| formula | symmetry | case | method | result |
|---|---|---|---|---|
| GaAlSTeSe | P1 | -1.5% biaxial strain in the (100) plane | r²SCAN | energy at which optical absorption first reaches 10 per micrometre 2.916 eV; reflectance R at λ = 589 nm 23.51 %; refractive index at 589 nm 2.882; extinction coefficient k at 589 nm 0.000; refractive index at 193 nm 1.993; extinction coefficient k at 193 nm 2.240 |
| niobium cobalt selenide (NbCoSe₂) | P4̄m2 | under biaxial strain of +1.2% in the (001) plane | rVV10 | net magnetic moment μ 0.1 μB/atom |
| PtSnS₂Te₂ | P2/m | - | r2SCAN+D3(BJ) | average volume per atom 26 Å³ per atom |
| lanthanum manganese antimonide (LaMnSb₂) | P4/nmm | - | r²SCAN | average volume per atom 27 Å³ per atom |